With transition-state theory on rev-vdW-DF2//r2SCAN+rVV10, we obtain for the reaction C6H6N* + H2O → aniline + OH* at a full inhibitor layer of aniline (bound by aniline → C6H6N* + ½ H2; 2.0 per nm²) on bare W(110) (1.48 nm² cell, gas at 10 Pa) (remark: r2SCAN+rVV10 missed its lab check on layers' densities and losses; a higher saddle may lie on the way; includes a rearrangement of the surface; the saddle covers only part of the step; the top comes before the co-reactant splits) an Arrhenius parameter Ea for the rate constant from the adsorbed state at 250 °C of 0.63 eV and a base-10 logarithm of the unimolecular rate constant from the adsorbed state in s⁻¹ at 250 °C of 9.3.

Calculations on the reaction toluidine → C7H8N* + H* (by N-H scission, opening one of the surface's Si-N bonds; toluidine = p-toluidine) on a-Si3N4 with an areal density of 4.3 per nm² for NH2 and 4.3 per nm² for NH (supercell area 1.16 nm², p_gas = 10 Pa) with transition-state theory on ωB97M-V//r2SCAN+rVV10 (remark: r2SCAN+rVV10 missed its lab check on sticking probabilities; its edge-sharing tetrahedra may be unusually reactive; one patch of a glass that a learned potential made; the slab has a lower form) yield an Arrhenius parameter Ea for the rate constant from the adsorbed state at 250 °C of 1.59 eV, a base-10 logarithm of the unimolecular rate constant from the adsorbed state in s⁻¹ at 250 °C of -3.3, a log10 kr (reverse reaction, kr in s⁻¹) at 250 °C of -6.4 and a log10 γ (γ = reaction probability per collision) at 250 °C of -13.3.

Calculations on the reaction [C4H9O3P]H* + Ru(EtCp)2 → [C4H9O3P]Ru(EtCp)* + EtCpH (Ru(EtCp)2 = bis(ethylcyclopentadienyl)ruthenium) at a full inhibitor layer of butylphosphonic acid (bound by BuPO3H2 + OH* → PC4H10O3* + H2O; 3.4 per nm²) on amorphous TiO2 with 4.1 OH per 100 Å² of surface (supercell area 1.46 nm², p_gas = 10 Pa) with transition-state theory on optB88-vdW//r2SCAN+rVV10 (remark: not checked against measurements; one patch of a glass that a learned potential made; with estimated vibrations) yield an Arrhenius parameter Ea for the rate constant from the adsorbed state at 250 °C of 2.64 eV, a base-10 logarithm of the unimolecular rate constant from the adsorbed state in s⁻¹ at 250 °C of -12.7, a log10 kr (reverse reaction, kr in s⁻¹) at 250 °C of -1.0, a kB T² d ln k_des/dT for the gaseous product at 250 °C of 1.46 eV, a base-10 logarithm of the product desorption rate constant in s⁻¹ at 250 °C of 2.0 and a log10 γ (γ = reaction probability per collision) at 250 °C of -20.6.

Calculations on the reaction Mo(CO)6 → Mo(CO)5* + CO at a full inhibitor layer of bis(dimethylamino)dimethylsilane (bound by SiMe2(NMe2)2 + H* → SiC4H12N* + C2H7N; 2.1 per nm²) on amorphous SiO2 with 4.1 OH per 100 Å² of surface (supercell area 1.45 nm², p_gas = 10 Pa) with transition-state theory on rev-vdW-DF2//r2SCAN+rVV10 (remark: not checked against measurements; one patch of a glass that a learned potential made; the slab has a lower form; with estimated vibrations) yield an Arrhenius parameter Ea for the rate constant from the adsorbed state at 250 °C of 1.63 eV, a base-10 logarithm of the unimolecular rate constant from the adsorbed state in s⁻¹ at 250 °C of -3.1, a log10 kr (reverse reaction, kr in s⁻¹) at 250 °C of 10.0 and a log10 γ (γ = reaction probability per collision) at 250 °C of -16.3.

Calculations on the reaction Hf(NMe2)4 → C8H23HfN4* + H* (by C-H scission; Hf(NMe2)4 = tetrakis(dimethylamido)hafnium) at a full inhibitor layer of benzaldehyde (bound by benzaldehyde → C7H5O* + ½ H2; 2.5 per nm²) on clean Ru(0001) surface (supercell area 1.57 nm², p_gas = 10 Pa) with transition-state theory on r2SCAN+rVV10 (remark: not checked against measurements; the inhibitors move aside, over an unknown barrier; with estimated vibrations) yield an Arrhenius parameter Ea for the rate constant from the adsorbed state at 250 °C of 0.20 eV, a log10 A (s⁻¹), reaction from the adsorbed state, 250 °C of 8.6, a base-10 logarithm of the unimolecular rate constant from the adsorbed state in s⁻¹ at 250 °C of 6.7, a log10 kr (reverse reaction, kr in s⁻¹) at 250 °C of 6.4 and a log10 γ (γ = reaction probability per collision) at 250 °C of -4.4.

Calculations on the reaction Zr(NMe2)4 → C8H23N4Zr* + H* (by C-H scission; Zr(NMe2)4 = tetrakis(dimethylamido)zirconium) on bare Cu(111) (0.88 nm² cell, gas at 10 Pa) with transition-state theory on optB88-vdW//r2SCAN+rVV10 (remark: r2SCAN+rVV10 missed its lab check on sticking probabilities; crowded by its periodic images; with estimated vibrations) yield an Arrhenius parameter Ea for the rate constant from the adsorbed state at 250 °C of 0.68 eV, a base-10 logarithm of the unimolecular rate constant from the adsorbed state in s⁻¹ at 250 °C of 7.7, a log10 kr (reverse reaction, kr in s⁻¹) at 250 °C of 11.5 and a log10 γ (γ = reaction probability per collision) at 250 °C of -0.1.

With transition-state theory on r2SCAN+rVV10, we obtain for the reaction MoCp2H2 → C10H11Mo* + H* (by C-H scission; MoCp2H2 = bis(cyclopentadienyl)dihydridomolybdenum) at a full inhibitor layer of bis(dimethylamino)dimethylsilane (bound by SiMe2(NMe2)2 → SiC6H17N2* + ½ H2; 2.0 per nm²) on clean Mo(110) surface (supercell area 1.54 nm², p_gas = 10 Pa) (remark: not checked against measurements; from a constrained structure, not a true saddle; the inhibitors move aside, over an unknown barrier; the top may be a constrained point on the way into the layer; with estimated vibrations) an Arrhenius parameter Ea for the rate constant from the adsorbed state at 250 °C of 1.30 eV, a log10 A (s⁻¹), reaction from the adsorbed state, 250 °C of 12.2, a base-10 logarithm of the unimolecular rate constant from the adsorbed state in s⁻¹ at 250 °C of -0.3, a log10 kr (reverse reaction, kr in s⁻¹) at 250 °C of -5.3 and a log10 γ (γ = reaction probability per collision) at 250 °C of -11.5.

With transition-state theory on r2SCAN+rVV10, we obtain for the reaction Ru(tmm)(CO)3 → Ru(tmm)(CO)2* + CO (Ru(tmm)(CO)3 = tricarbonyl(trimethylenemethane)ruthenium) on amorphous Al2O3 with 7.2 OH per 100 Å² of surface (supercell area 1.11 nm², p_gas = 10 Pa) (remark: this method missed its lab check on sticking probabilities; a lower path may exist; one patch of a glass that a learned potential made; the slab has a lower form) an Arrhenius parameter Ea for the rate constant from the adsorbed state at 250 °C of 1.55 eV, a log10 A (s⁻¹), reaction from the adsorbed state, 250 °C of 13.2, a base-10 logarithm of the unimolecular rate constant from the adsorbed state in s⁻¹ at 250 °C of -1.7, a log10 kr (reverse reaction, kr in s⁻¹) at 250 °C of 7.5 and a log10 γ (γ = reaction probability per collision) at 250 °C of -12.7.

Calculations on the reaction O-H* + MoCl5 → O-MoCl4* + HCl at a full inhibitor layer of (dimethylamino)trimethylsilane (bound by SiMe3(NMe2) + H* → SiC3H9* + C2H7N; 3.0 per nm²), less one molecule per cell, on hydroxylated m-ZrO2(-111) surface (4.5 bridging OH/nm²) (supercell area 1.33 nm², p_gas = 10 Pa) with transition-state theory on rev-vdW-DF2//r2SCAN+rVV10 (remark: not checked against measurements; from a constrained structure, not a true saddle; with estimated vibrations) yield an Arrhenius parameter Ea for the rate constant from the adsorbed state at 400 °C of 0.41 eV, a base-10 logarithm of the unimolecular rate constant from the adsorbed state in s⁻¹ at 400 °C of 10.5, a log10 kr (reverse reaction, kr in s⁻¹) at 400 °C of 10.4 and a log10 γ (γ = reaction probability per collision) at 400 °C of 0.0.

With transition-state theory on r2SCAN+rVV10, we obtain for the reaction Ru(EtCp)2 → C14H17Ru* + H* (by C-H scission, on the surface's metal atoms; Ru(EtCp)2 = bis(ethylcyclopentadienyl)ruthenium) at a full inhibitor layer of 1,3-dimethylimidazol-2-ylidene (bound by IMe → C5H7N2* + ½ H2; 3.4 per nm²), less one molecule per cell, on clean (100) surface of TiN (supercell area 1.78 nm², p_gas = 10 Pa) (remark: not checked against measurements; a higher saddle may lie on the way; an unconfirmed saddle; with estimated vibrations) an Arrhenius parameter Ea for the rate constant from the adsorbed state at 250 °C of 1.76 eV, a log10 A (s⁻¹), reaction from the adsorbed state, 250 °C of 13.5, a base-10 logarithm of the unimolecular rate constant from the adsorbed state in s⁻¹ at 250 °C of -3.4 and a log10 γ (γ = reaction probability per collision) at 250 °C of -13.4.

Calculations on the reaction O-H* + Ru(EtCp)2 → O-Ru(EtCp)* + EtCpH (Ru(EtCp)2 = bis(ethylcyclopentadienyl)ruthenium) at a full inhibitor layer of trimethoxy(propyl)silane (bound by Si(nPr)(OMe)3 + H* → SiC5H13O2* + CH4O; 1.6 per nm²), less one molecule per cell, on amorphous Ta2O5 with 4.7 OH per 100 Å² of surface (supercell area 1.27 nm², p_gas = 10 Pa) with transition-state theory on r2SCAN+rVV10 (remark: not checked against measurements; from a constrained structure, not a true saddle; one patch of a glass that a learned potential made; the slab has a lower form; with estimated vibrations) yield an Arrhenius parameter Ea for the rate constant from the adsorbed state at 250 °C of 0.95 eV, a log10 A (s⁻¹), reaction from the adsorbed state, 250 °C of 12.0, a base-10 logarithm of the unimolecular rate constant from the adsorbed state in s⁻¹ at 250 °C of 2.9, a log10 kr (reverse reaction, kr in s⁻¹) at 250 °C of 10.1 and a log10 of the forward rate per site in s⁻¹ at 250 °C, ignoring the reverse reaction of -1.1.

Calculations on the reaction N-H* + SiMe2(NMe2)2 → N-SiMe2(NMe2)* + HNMe2 (SiMe2(NMe2)2 = bis(dimethylamino)dimethylsilane) on AlN(0001) with 75% of the surface Al atoms bearing NH2 and 25% bearing NH3 (supercell area 1.00 nm², p_gas = 10 Pa) with transition-state theory on ωB97M-V//r2SCAN+rVV10 (remark: r2SCAN+rVV10 missed its lab check on sticking probabilities; the polar slab has an unscreened field) yield an Arrhenius parameter Ea for the rate constant from the adsorbed state at 250 °C of 2.57 eV, a base-10 logarithm of the unimolecular rate constant from the adsorbed state in s⁻¹ at 250 °C of -15.8 and a log10 γ (γ = reaction probability per collision) at 250 °C of -28.0.

Calculations on the reaction O-H* + Ru(EtCp)2 → O-Ru(EtCp)* + EtCpH (Ru(EtCp)2 = bis(ethylcyclopentadienyl)ruthenium) at a full inhibitor layer of aniline (bound by aniline + OH* → C6H6N* + H2O; 4.2 per nm²) on amorphous HfO2 with 6.7 OH per 100 Å² of surface (supercell area 1.19 nm², p_gas = 10 Pa) with transition-state theory on r2SCAN+rVV10 (remark: not checked against measurements; from a constrained structure, not a true saddle; one patch of a glass that a learned potential made; with estimated vibrations) yield an Arrhenius parameter Ea for the rate constant from the adsorbed state at 250 °C of 5.38 eV, a log10 A (s⁻¹), reaction from the adsorbed state, 250 °C of 12.5, a base-10 logarithm of the unimolecular rate constant from the adsorbed state in s⁻¹ at 250 °C of -39.4 and a log10 γ (γ = reaction probability per collision) at 250 °C of -51.2.

Calculations on the reaction [C4H9S]* + Ru(tmm)(CO)3 → [C4H9S]Ru(tmm)(CO)2* + CO (Ru(tmm)(CO)3 = tricarbonyl(trimethylenemethane)ruthenium) at a full inhibitor layer of butanethiol (bound by BuSH → C4H9S* + H*; 5.1 per nm²), less one molecule per cell, on bare C54-TiSi2(001) (1.57 nm² cell, gas at 10 Pa) with transition-state theory on r2SCAN+rVV10 (remark: not checked against measurements; a higher saddle may lie on the way; an unconfirmed saddle; the slab has a lower form; with estimated vibrations) yield an Arrhenius parameter Ea for the rate constant from the adsorbed state at 250 °C of 1.92 eV, a log10 A (s⁻¹), reaction from the adsorbed state, 250 °C of 11.4, a base-10 logarithm of the unimolecular rate constant from the adsorbed state in s⁻¹ at 250 °C of -7.0 and a log10 γ (γ = reaction probability per collision) at 250 °C of -20.0.

With transition-state theory on rev-vdW-DF2//r2SCAN+rVV10, we obtain for the reaction Mo(C6H6)2 → C12H11Mo* + H* (by C-H scission) on clean Co(0001) surface (supercell area 0.84 nm², p_gas = 10 Pa) (remark: this method missed its lab check on sticking probabilities; a higher saddle may lie on the way; crowded by its periodic images; the adsorbed molecule has a nearly broken bond) an Arrhenius parameter Ea for the rate constant from the adsorbed state at 250 °C of 0.75 eV and a base-10 logarithm of the unimolecular rate constant from the adsorbed state in s⁻¹ at 250 °C of 5.1.